DFT results

We ran DFT (PBEsol) on Cd<sub>4</sub>Zn<sub>2</sub>S<sub>3</sub>Se<sub>3</sub> (P3m1) and found that its average volume per atom is 25 Å^3/atom. We ran DFT (PBEsol) on TiHf3C3N (R3m) and found that its average volume per atom is 11 Å^3/atom. When ZrCrN2 (P4/mmm) is calculated with DFT (PBEsol), the C12 is 168.5 GPa, the C13 is 93.49 GPa, the C33 is 557.5 GPa, the C44 is 115.6 GPa, the maximum atom-resolved spin moment is 2.395 Bohr magnetons and the ν<sub>VRH</sub> is 0.239. We ran DFT (PBEsol) on Au4In7Sb (Amm2) (+3% uniaxial strain along [010], other dimensions held) and found that its strain energy is 6.545 meV atom⁻¹ and its tension-positive uniaxial stress is 2.850 GPa. When GaAlPSb (Pmm2) is calculated with DFT (PBE) (remark: without LO-TO splitting), the highest optical phonon frequency at Γ is 379 cm-1. When ordered Si<sub>0.5</sub>Ge<sub>0.5</sub> (P6<sub>3</sub>/mmc) is calculated with DFT (PBE), the formation energy from the elements is 0.4 eV atom⁻¹. We ran PET-OMat-S (machine-learned potential) on ordered Ta<sub>0.75</sub>Nb<sub>0.25</sub>Ge (Pmmm) and found that its average volume per atom is 18 Å^3/atom. When CoNiO<sub>3</sub> (R-3) is calculated with DFT-LDA, the mean density of states in a window of roughly ±0.2 eV centred on E<sub>F</sub> is 0.804 states/eV per atom and the maximum atom-resolved spin moment is 0.000 Bohr magnetons.